{"formula": "Fe_Mo with an adjacent S vacancy in freestanding single-layer 2H-MoS₂", "xc": "rev-vdW-DF2", "remark": "not checked against measurements", "binding energy (positive if they attract) (between neutral defects) [eV]": 1.42}
{"formula": "gas-phase reaction Zr(OiPr)4 + H2S → Zr(OiPr)3(SH) + iPrOH", "xc": "ωB97M(2)//PBE0-D3(BJ)", "remark": "not checked against measurements", "reaction enthalpy at 298 K [kJ/mol]": 37.1}
{"formula": "Si-I", "case": "Cu_Si", "xc": "DD-RSH-CAM", "distance from the Cu atom to its nearest neighbour, Si (charge -2) [Å]": 2.25, "displacement of the Cu atom from the lattice site (charge -2) [Å]": 0.02}
{"formula": "gas-phase dissociative electron attachment e⁻ + InMe(OtBu) → In(OtBu) + CH3⁻", "xc": "r2SCAN-D4//ωB97X-D3(BJ)", "remark": "not checked against measurements", "thermochemical threshold energy at 0 K [eV]": 0.79}
{"formula": "the gas-phase dissociative electron attachment e⁻ + GeCl3(OCH2CF3) → GeCl2(OCH2CF3) + Cl⁻", "xc": "B2GP-PLYP-D3(BJ)//ωB97X-D3(BJ)", "remark": "not checked against measurements", "thermochemical threshold energy at 0 K [eV]": 0.28}
{"formula": "the reaction Mo(N(CH3)2)* + O* → Mo(CH3NCH2)* + OH* on Mo(321)", "xc": "RPBE//rev-vdW-DF2", "activation barrier from the separately adsorbed reactants [eV]": 1.46}
{"formula": "gas-phase dissociation ZrF4(OMe2) → ZrF4 + Me2O", "xc": "ωB97M-V//ωB97X-D3(BJ)", "remark": "not checked against measurements", "bond dissociation energy at 0 K [eV]": 0.87}
{"formula": "a-InGaZnO₄ obtained at a quenching rate of 3 K ps⁻¹", "case": "Ga atom (bonded to 4 O; 3.81 Å from the defect) at an O vacancy (charge 0; the missing O was bonded to 2 In and 1 Ga; nearest metals Ga at 1.5 Å, In at 1.8 Å, In at 2.4 Å, Zn at 3.2 Å and Zn at 3.2 Å)", "xc": "HSE06 on r2SCAN geometries", "remark": "such values missed their lab check; a learned potential made the glass", "quadrupole coupling C_Q of ⁷¹Ga [MHz]": 23.7}